- polar orthorhombic ZrO2 (space group 29) with cation-site Be at 3.12% and compensating O vacancies on 1.56% of the O sublattice, (111) film, +2% biaxial strain, one Zr31BeO63 SQS: HSE06 on r2SCAN+rVV10 geometries (remark: not checked against measurements) calculated band gap (counting any defect levels) 5.30 eV
- wurtzite-type Al0.75Sc0.25N doped with calcium on 4.17% of the cation sites and oxygen on 4.17% of the anion sites, cell and ions relaxed to zero stress, single Al34Sc12Ca2N46O2 SQS cell: DFT-LDA (remark: the same calculation in HSE06 missed its lab check) calculated band gap (counting any defect levels) 3.04 eV